{"compound": "LaCoRhSi₂", "space_group": "I4̄m2", "method": "r²SCAN", "mean Bader basin volume V_Bader of La [Å³]": 20.2, "mean Bader basin volume V_Bader of Co [Å³]": 14.0, "mean Bader basin volume V_Bader of Rh [Å³]": 19.6, "mean Bader basin volume V_Bader of Si [Å³]": 15.8}